## Sn2GeSi [P-4m2], at 1.5 GPa
HSE06 hybrid DFT results
theoretical smallest valence-to-conduction band gap at the same k-point: 0.846 eV

## tetragonal N1 Nb1 [I41md, No. 109]
LAK results
theoretical smallest valence-to-conduction band gap at the same k-point: 0.881 eV

## cubic Mg4 O8 Sn1 Ti1 [F-43m, No. 216], +3% shear strain between [110] and [001]
GLLB-SC results
theoretical smallest valence-to-conduction band gap at the same k-point: 5.623 eV

## triclinic Hf1 Mg4 N8 Si2 Sn1 [P1, No. 1]
HSEsol results
theoretical smallest valence-to-conduction band gap at the same k-point: 3.933 eV